Formula & Symmetry & Case & Functional & Shortest F–Mg separation, defect charge +1 [angstrom] \\
\hline
MgZn₃Se₄ (magnesium zinc selenide) & P4̄3m & F interstitial defect (Fᵢ), chemically ordered alloy & HSE06 & 1.93 \\